- wz-Al0.67Sc0.33N with a cation-site Lu concentration of 8.33%, σ = 0, Al28Sc16Lu4N48 SQS (one configuration), homogeneous P reversal, wurtzite → h-BN-like → inverted wurtzite: HSE06 on r²SCAN+rVV10 geometries (remark: not checked against measurements) switching barrier E_b 75.0 meV per formula unit
- polar Pca2₁ ZrO2 containing Cd on 3.12% of cation sites together with compensating O-site vacancies on 1.56% of O sites, zero stress, single Zr31CdO63 SQS, lowest-energy unconstrained switching path found, 32 f.u. reversed: GGA-PBEsol (remark: not checked against measurements) switching barrier E_b 28.1 meV per formula unit
- Pca2₁ HfO2 with 75% Zr on the cation sites, fully relaxed at zero stress, one Zr24Hf8O64 special quasirandom structure, uniform switching path that exchanges the polar and spacer layers: HSE06 on r²SCAN+rVV10 geometries (remark: not checked against measurements; may be too low, as this method's own top may lie elsewhere; another path to the same state is lower) switching barrier E_b 51.4 meV per formula unit
- wurtzite GaN with La on 4.17% of the cation sites, stress-free, one quasi-random Ga46La2N48 cell, lowest unconstrained path found for polarization reversal in 48 formula units: r²SCAN+rVV10 (remark: not checked against measurements) switching barrier E_b 107.2 meV per formula unit
- HfO2 in the polar orthorhombic Pca2_1 structure with Al replacing 3.12% and Gd replacing 3.12% of the cations, charge-balanced by vacancies on 1.56% of the O sites, zero stress, single Hf30AlGdO63 SQS, homogeneous polarization switching via Pbcm, O ions crossing the cation planes: r²SCAN+rVV10 (remark: not checked against measurements) switching barrier E_b 145.9 meV per formula unit, total energy change on polarization reversal with the dopant configuration frozen -1.1 meV per formula unit, P_s along c (ΔP/2) 70.3 μC cm⁻²
- wz-Al0.75Sc0.25N with a cation-site Ga concentration of 16.7%, (0001) film, ε_xx = ε_yy = +3%, single SQS cell (Al28Sc12Ga8N48), lowest unconstrained switching pathway found, 48 f.u. switched: r²SCAN+rVV10 (remark: not checked against measurements) switching barrier E_b 59.8 meV per formula unit
- polar Pca2₁ phase of Hf0.5Zr0.5O2 with 6.25 cat.% Ta and N on 3.12% of anion sites, zero stress, single Hf15Zr15Ta2O62N2 SQS, lowest-energy unconstrained switching path found, 32 f.u. reversed: DFT-LDA (remark: not checked against measurements) switching barrier E_b 56.5 meV per formula unit
- polar Pca2₁ HfO2 containing Al on 6.25% of cation sites together with compensating O-site vacancies on 1.56% of O sites, (001) film, 0% biaxial strain, Hf30Al2O63 SQS cell, homogeneous polarization switching with polar and spacer layers interchanged: r²SCAN (remark: not checked against measurements) switching barrier E_b 44.5 meV per formula unit, total energy change on polarization reversal with the dopant configuration frozen 20.1 meV per formula unit, P_s along c (ΔP/2) 41.1 μC cm⁻²
- Y- and Ta-codoped o-ZrO2 (Pca2₁), Y at 6.25% and Ta at 6.25% of the cation sublattice, (001) film with ε_xx = ε_yy = +2% in the film plane, one Zr28Y2Ta2O64 SQS supercell, all polar units switched together via the tetragonal phase: r²SCAN+rVV10 (remark: not checked against measurements; the saddle didn't fully converge; the path passes a structure below both polar states; the band's highest image may be no saddle; the tetragonal structure is no minimum here, so the path may pass by others) switching barrier E_b 27.2 meV per formula unit
- polar Pca2₁ ZrO2 containing Al on 6.25% of cation sites together with compensating O-site vacancies on 1.56% of O sites, (111) film, ε_xx = ε_yy = -1%, single SQS cell (Zr30Al2O63), lowest unconstrained switching pathway found, 32 f.u. switched: GGA-PBEsol (remark: not checked against measurements; the polar phase is strongly distorted) switching barrier E_b 16.2 meV per formula unit
- polar Pca2₁ phase of HfO2 with 3.12 cat.% Nb and N on 1.56% of anion sites, zero stress, single Hf31NbO63N SQS, lowest-energy unconstrained switching path found, 32 f.u. reversed: r²SCAN+rVV10 (remark: not checked against measurements) switching barrier E_b 60.2 meV per formula unit
- wz-AlN with a cation-site Er concentration of 41.7%, zero stress, single Al28Er20N48 SQS, lowest-energy unconstrained switching path found, 48 f.u. reversed: DFT-LDA (remark: not checked against measurements) switching barrier E_b 45.0 meV per formula unit
- polar Pca2₁ Hf0.5Zr0.5O2 containing Gd on 6.25% of cation sites together with compensating O-site vacancies on 1.56% of O sites, (111) film with ε_xx = ε_yy = +3% in the film plane, one Hf15Zr15Gd2O63 SQS supercell, all polar units switched together via the tetragonal phase: GGA-PBEsol (remark: not checked against measurements) switching barrier E_b 16.0 meV per formula unit, total energy change on polarization reversal with the dopant configuration frozen 9.9 meV per formula unit, P_s along c (ΔP/2) 37.9 μC cm⁻²
- wurtzite AlN with Zn on 8.33% of the cation sites and O on 8.33% of the anion sites, stress-free, one quasi-random Al44Zn4N44O4 cell, uniform polarization reversal through the layered hexagonal structure: HSE06 on r²SCAN+rVV10 geometries (remark: not checked against measurements) switching barrier E_b 223.7 meV per formula unit
- polar Pca2₁ Hf0.5Zr0.5O2 containing Y on 12.5% of cation sites together with compensating O-site vacancies on 3.12% of O sites, zero stress, single Hf14Zr14Y4O62 SQS, homogeneous polarization switching via Pbcm, O ions crossing the cation planes: HSE06 on r²SCAN+rVV10 geometries (remark: not checked against measurements) switching barrier E_b 191.6 meV per formula unit
- polar Pca2₁ phase of HfO2 with 3.12 cat.% La and F on 1.56% of anion sites, zero stress, one Hf31LaO63F SQS supercell, coherent switching path through the t-phase: r²SCAN (remark: not checked against measurements; the tetragonal structure is distorted) switching barrier E_b 84.2 meV per formula unit, total energy change on polarization reversal with the dopant configuration frozen 7.8 meV per formula unit, P_s along c (ΔP/2) 50.3 μC cm⁻²